First-principles data

cubic potassium tin telluride (K4SnTe4) [P-43m, #215] was studied in GGA-PBEsol, where its incompressibility equals 13 GPa. Within optB88-vdW, orthorhombic Cu2MnSn intermetallic [Cmcm, #63] (-1.5% biaxial strain in the (100) plane) is found to have a density of states within about 0.2 eV of the Fermi energy of 0.513 states/eV per atom, a DOS spin polarization near E_F of -27.41 % and a largest on-site spin moment of 3.354 Bohr magnetons. When unstrained Cu2MnSn (Heusler, Fm-3m) is measured, the ordered moment is 4.1 μB (for Mn). Within DFT-LDA, YPb3 [Pm-3m] is found to have an E_f of -0.4 eV per atom. In experiments on YPb3 (Pm-3m), the formation enthalpy is -0.2905 eV/atom (direct isoperibol calorimetry). Within DFT-LDA, orthorhombic ordered Sn0.5Ge0.1Si0.4 [Imm2, #44] is found to have a polycrystalline transverse sound velocity of 2.827 km/s and a Debye temperature from elastic constants of 313.0 K.